Cd3ZnTe4 [I-42m], temperature: 300, bands: hse06, carriers: electrons, doping: 19 by AMSET (r2SCAN's bands fitted to HSE06's, with spin-orbit coupling) → AMSET-calculated electron mobility μe at 300 K 608 cm²/(V s), μe (AMSET, 300 K, second-best axis) 602 cm²/(V s), POP share of the total electron scattering rate at 300 K (pure crystal) 97 %, polar optical phonon scattering rate of electrons in the pure crystal at 300 K 25.5 per ps, μn from AMSET at 300 K and 10¹⁹ electrons/cm³ 553 cm²/(V s), electrical conductivity at an electron concentration of 10¹⁹ cm⁻³ and 300 K (AMSET) 887 S/cm
Ba2Mg2GeN4 [Ibam], temperature: 300, bands: hse06, carriers: electrons, doping: 19 by AMSET (r2SCAN's bands fitted to HSE06's, with spin-orbit coupling) → AMSET-calculated electron mobility μe at 300 K 15 cm²/(V s), μe (AMSET, 300 K, second-best axis) 18 cm²/(V s), POP share of the total electron scattering rate at 300 K (pure crystal) 99 %, polar optical phonon scattering rate of electrons in the pure crystal at 300 K 160.9 per ps, μn from AMSET at 300 K and 10¹⁹ electrons/cm³ 27 cm²/(V s), electrical conductivity at an electron concentration of 10¹⁹ cm⁻³ and 300 K (AMSET) 43 S/cm
Be2GeO4 [I-42d], temperature: 300, bands: hse06, carriers: electrons, doping: 19 by AMSET (r2SCAN's bands fitted to HSE06's, with spin-orbit coupling) → AMSET-calculated electron mobility μe at 300 K 148 cm²/(V s), μe (AMSET, 300 K, second-best axis) 143 cm²/(V s), POP share of the total electron scattering rate at 300 K (pure crystal) 96 %, polar optical phonon scattering rate of electrons in the pure crystal at 300 K 24.6 per ps, μn from AMSET at 300 K and 10¹⁹ electrons/cm³ 78 cm²/(V s), electrical conductivity at an electron concentration of 10¹⁹ cm⁻³ and 300 K (AMSET) 124 S/cm
2H-lead(II) iodide, temperature: 300, bands: hse06, carriers: electrons, doping: 19 by AMSET (r2SCAN's bands fitted to HSE06's, with spin-orbit coupling) → AMSET-calculated electron mobility μe at 300 K 24 cm²/(V s), μe (AMSET, 300 K, second-best axis) 34 cm²/(V s), POP share of the total electron scattering rate at 300 K (pure crystal) 97 %, polar optical phonon scattering rate of electrons in the pure crystal at 300 K 196.8 per ps, μn from AMSET at 300 K and 10¹⁹ electrons/cm³ 63 cm²/(V s), electrical conductivity at an electron concentration of 10¹⁹ cm⁻³ and 300 K (AMSET) 101 S/cm [experimental value: electron mobility 8 cm²/(V s) (300 K)]
NbS2Cl2 [C2/m], temperature: 300, bands: hse06, carriers: electrons, doping: 19 by AMSET (r2SCAN's bands fitted to HSE06's, with spin-orbit coupling) → AMSET-calculated electron mobility μe at 300 K 12 cm²/(V s), μe (AMSET, 300 K, second-best axis) 10 cm²/(V s), POP share of the total electron scattering rate at 300 K (pure crystal) 86 %, polar optical phonon scattering rate of electrons in the pure crystal at 300 K 75.5 per ps, μn from AMSET at 300 K and 10¹⁹ electrons/cm³ 7 cm²/(V s), electrical conductivity at an electron concentration of 10¹⁹ cm⁻³ and 300 K (AMSET) 11 S/cm
TlIn(BO3)2 [R-3], temperature: 300, carriers: electrons, doping: 19 by AMSET in r2SCAN with spin-orbit coupling → AMSET-calculated electron mobility μe at 300 K 34 cm²/(V s), Seebeck coefficient calculated with AMSET at 300 K and an electron concentration of 10¹⁹ cm⁻³ -181 μV/K, AMSET power factor at 300 K and optimal electron doping 3.5 μW/(cm K²)
BeGa2Te4 [I-4] by AMSET in r2SCAN with spin-orbit coupling → AMSET-calculated electron mobility μe at 300 K 144 cm²/(V s), AMSET power factor at 300 K and optimal electron doping 16.4 μW/(cm K²), Seebeck coefficient calculated with AMSET at 300 K and an electron concentration of 10¹⁹ cm⁻³ -246 μV/K
sulvanite-type copper vanadium telluride, temperature: 300, carriers: electrons, doping: 19 by AMSET, without screening, in r2SCAN with spin-orbit coupling → AMSET-calculated electron mobility μe at 300 K 20 cm²/(V s), Seebeck coefficient calculated with AMSET at 300 K and an electron concentration of 10¹⁹ cm⁻³ -546 μV/K, AMSET power factor at 300 K and optimal electron doping 37.5 μW/(cm K²)